Simulation summary

## TiAlN2 (I41/amd), interstitial Ar, most stable site, Ar takes a site of N and pushes that atom out, Ar next to 3 Al and 5 N and 3 Ti, host N displaced off the lattice sites
r²SCAN results
nearest Ar–Al separation: 2.25 Å
nearest Ar–N separation: 2.29 Å
nearest Ar–Ti separation: 2.30 Å
d(Ar–V_N) with the vacancy at the nearest ideal N site: 0.29 Å